Computed values

MACE-MPA-0 (machine-learned potential) run on orthorhombic Y2MnRu2 [#71] (remark: without LO-TO splitting) finished: highest zone-center phonon frequency = 183 cm-1
SevenNet-0 (machine-learned potential) run on Ta2Au9Ni [P4/mmm] (remark: without LO-TO splitting) finished: highest zone-center phonon frequency = 126 cm-1
PBEsol run on NbWCr2 [Fm-3m] (remark: without LO-TO splitting) finished: highest zone-center phonon frequency = 288 cm-1
PBEsol+D3 run on monoclinic Mg2CdZnO4 [#6] (remark: without LO-TO splitting) finished: highest zone-center phonon frequency = 593 cm-1